SevenNet-l3i5 (machine-learned potential) run on ordered Sc₀.₆In₀.₄N (#71), neutral In_Sc defect (site 2 of 2), 30-atom supercell, elemental reference states finished: energy of formation = 4.74 eV